Simulation summary

At the MACE-MPA-0 (machine-learned potential) level, TaSi$_{2}$CGe$_{2}$ (No. 156) ((0001)-plane biaxial strain: -3%) shows a cell volume per atom of 17.1 A^3/atom.
According to DFT-LDA, Ba$_{2}$TiSnO$_{6}$ (No. 123) ((110)-plane biaxial strain: -3%) has a cell volume per atom of 12.5 A^3/atom.